r²SCAN run on gallium phosphide (GaP) (P6_3mc, no. 186), B4 structure, tensile axis ∥ [0001], uniaxial stress state (remark: not checked against measurements) finished: engineering strain at the peak of the tensile stress–strain curve = 15 %
GGA-PBEsol run on tungsten (W) (Pm-3n, no. 223), A15-type, [100] tensile loading, transverse and shear stresses relaxed (remark: not checked against measurements; in r2SCAN an instability sets in before the peak) finished: engineering strain at the peak of the tensile stress–strain curve = 30 %
r²SCAN run on ruthenium dioxide (RuO2) (P4_2/mnm, no. 136), rutile-type, pulled along [100] with all other stress components at zero (remark: not checked against measurements; run without spin, though a magnetic state lies lower at the highest stress; in r2SCAN an instability sets in before the peak) finished: engineering strain at the peak of the tensile stress–strain curve = 27.5 %
GGA-PBEsol run on vanadium nitride (VN) (Fm-3m, no. 225), [111] tensile deformation with full transverse and shear relaxation (remark: not checked against measurements; in r2SCAN the structure is unstable, or nearly so, even before it's strained; another distortion may set in much earlier; earlier instabilities weren't tested) finished: engineering strain at the peak of the tensile stress–strain curve = 52.5 %